Computed values

tetragonal Al-Zr compound Al3Zr (No. 139), freestanding 1.08-nm-thick (001)-oriented thin film, D0_23, 7 layers, both faces aluminum-terminated, cutting plane 2.14 Å above the next aluminum/zirconium layer
functional: DFT (r2SCAN)
electronic density of states at the Fermi energy, N(E_F): 0.438 states/(eV atom)

orthorhombic nickel silicide (NiSi) (No. 62), random substitution of nickel by palladium, c = 12.0/100 per lattice site, or 24% relative to Ni sites only
functional: r2SCAN on PBEsol geometries
electronic density of states at the Fermi energy, N(E_F): 0.27 states/(eV atom)

hexagonal vanadium silicide (VSi2) (No. 180), freestanding [0001]-oriented nanowire, 0.82 nm in diameter,, 27-atom V9Si18 repeat unit
functional: PBEsol on rescaled r2SCAN geometries
remark: another spin state competes
electronic density of states at the Fermi energy, N(E_F): 0.640 states/(eV atom)

TiSi2 (Cmcm), free-standing 1.78 nm thick (001) film, 10 atomic layers
functional: RPBE on rescaled r2SCAN geometries
electronic density of states at the Fermi energy, N(E_F): 0.238 states/(eV atom)

W (Im-3m), randomly placed Ta atoms on W sites, 6.0 per 100 lattice sites
functional: r2SCAN on PBEsol geometries
electronic density of states at the Fermi energy, N(E_F): 0.38 states/(eV atom)

orthorhombic cobalt silicide (Co2Si) (No. 62), random distribution of silicon vacancies, 12.0 per 100 lattice sites, i.e. 36% of the Si sublattice, ferromagnetic initialization
functional: r2SCAN on PBEsol geometries
remark: any ferromagnetism of this host is weak, and may not be real; the lattice partly rebuilt itself on relaxing; a cell changed shape, which a film might not allow; not fully relaxed; this functional tends to overestimate metals' moments
electronic density of states at the Fermi energy, N(E_F): 0.71 states/(eV atom)

Ti72B18N10 in amorphous form, amorphized by a melt-quench cycle
functional: r2SCAN on PBEsol geometries
remark: a learned potential made the glass
D(E_F): 0.87 states/(eV atom)

Ni48Al12C40 in amorphous form, amorphized by a melt-quench cycle
functional: r2SCAN on PBEsol geometries
remark: some light atoms bonded to each other; not fully relaxed; a learned potential made the glass
D(E_F): 0.38 states/(eV atom)